Calculated properties

[B2GP-PLYP-D3(BJ)//ωB97X-D3(BJ)] gaseous Ru(O2CH), name: (formato)ruthenium (remark: the doublet is spin-contaminated, so the true gap may differ much): electronic energy of the doublet relative to the quartet = 0.54 eV
[HSE06 on r2SCAN+rVV10 geometries] wurtzite Al₀.₆₇Sc₀.₃₃N doped with 8.33% Ga on the cation sites, biaxially strained (-2%) (0001) film, single Al₂₈Sc₁₆Ga₄N₄₈ SQS, coherent polarization reversal through the layered hexagonal phase: theoretical Eg (at the transition state) = 2.73 eV
[ωB97M-V//ωB97X-D3(BJ)] the gas-phase dissociative ionization e⁻ + Nb(O)H → NbH + O⁺ + 2 e⁻ (remark: not checked against measurements): thermochemical threshold at 0 K = 21.28 eV
[r2SCAN+rVV10] Ru(0001), with a quarter layer of O in hcp hollows (2×2), N atom (bonded to 2 C and Ti, and to Ru of the surface; one of 2 alike) of intact adsorbed Ti(NMe2)4, coverage 0.99 per nm²: smallest bonded N–C distance = 1.46 Å, longest N–C bond = 1.47 Å, r(N-Ti) = 2.15 Å, distance from adsorbate N to the bonded surface Ru atom = 2.22 Å, vertical offset Δz from the highest non-H atom of the pre-adsorption surface = 1.2 Å
[r2SCAN on r2SCAN+rVV10 geometries] Mo(110), with half a layer of O in threefold hollows (2×1), F atom (bonded to 3 Mo of the surface) of reacted SF6 (split into F3S (on O) and 3 × F (on Mo)), coverage 0.89 per nm² (remark: other products may be lower): ground-state Bader charge of F = -0.71 e, F Bader charge (core-hole state, incl. hole charge) = -0.06 e, change in adsorbate Bader electron population from the ground state to the core-hole state (overestimates electron transfer) = 0.37
[r2SCAN + a Boltzmann size-effect model] AuCu3-type YIn3 (Pm-3m), averaged over orientations, single crystal with fully diffuse surfaces (remark: not checked against measurements; its bulk resistivity comes from a calculation that missed its lab check): 295 K resistivity of a square nanowire, 5 nm × 5 nm cross-section = 35.8 uOhm cm, 295 K resistivity of a square nanowire, 10 nm × 10 nm cross-section = 24.4 uOhm cm, 295 K resistivity of a square nanowire, 20 nm × 20 nm cross-section = 18.7 uOhm cm, 295 K resistivity of a square nanowire, 50 nm × 50 nm cross-section = 15.3 uOhm cm
[rev-vdW-DF2//r2SCAN+rVV10] HfF₄(100) facet, reaction HfI2* + F* + SiI4(g) → HfI3* + SiFI3(g) at a top Hf atom (originally bonded to 6 F), in-plane supercell area: 1.52 nm2 (remark: not checked against measurements; a state may be metastable): ΔE of ligand uptake = 0.49 eV
[r2SCAN+rVV10] β-Si3N4(0001) with 6.0 NH2 and 6.0 NH per nm², reaction Ru(dmbd)(CO)3 → Ru(dmbd)(CO)2* + CO (neutral ligand's displacement; dmbd = 2,3-dimethylbutadiene), 1.50 nm² cell (remark: not checked against measurements): activation barrier relative to the adsorbed state = 1.59 eV, apparent activation energy (TS relative to the separated reactants) = 1.00 eV, reverse reaction barrier measured from an intermediate = 0.94 eV, effective energy barrier including the desorption step (largest climb from any state to any later state) = 1.59 eV
[LDA on r2SCAN+rVV10 geometries] a free-standing (011) film of 8 cation layers cut from polar orthorhombic (Pca21) HfO2, polar axis c, with 1 × (3 O replaced by 2 N) on each face per 37 Å² cell (remark: not checked against measurements; includes the effect of the field from its faces' net charge; rough, as the bare film leaves this phase): reaction energy per 3 O replaced by 2 N in the bare film, consuming NH₃ and releasing H₂O (negative if favorable) = 5.160 eV
[DFT-PBEsol] Be-doped rock-salt MgO (2 Be replacing Mg in 16 formula units), one quasi-random cell, (111) film at +1% biaxial strain, space group P1, pseudocubic axes a ≤ b ≤ c, single domain at 0 K and fixed strain (remark: the same calculation in r2SCAN+rVV10 missed its lab check; r2SCAN+rVV10 misses the rise in permittivity seen in real (Be,Mg)O films): lowest principal static dielectric constant = 10.0, intermediate principal value of the static permittivity tensor = 10.6, static relative permittivity εr (maximum principal value) = 11.2
[RPBE] C49 ZrSi₂ (remark: not checked against measurements): product of bulk resistivity and electron mean free path for current along a, with constant mean free path = 21.9 ×10⁻¹⁶ Ω m², ρ₀λ product along b (constant mean free path approximation) = 41.5 ×10⁻¹⁶ Ω m², ρ₀λ product along c (constant mean free path approximation) = 18.2 ×10⁻¹⁶ Ω m², (ρ₀λ)_avg, average over transport directions, constant mean free path = 24.0 ×10⁻¹⁶ Ω m²
[rev-vdW-DF2] monolayer BN on a polar monolayer of CuInP2Se6, √7×√7 on 1×1 cells, rotated by 19°, the polar layer strained to fit, as the polar layer's dipole switches from away from BN to toward it (remark: not checked against measurements): ΔE/A = -0.89 meV/Å^2, change in the electrostatic potential jump across the slab (upper minus lower vacuum) = 0.637 V, change in the valence band discontinuity ΔEv (BN minus polar layer) = -0.281 eV, variation of the average electric potential at the BN atomic positions, measured from the corresponding polar-layer average = 0.326 V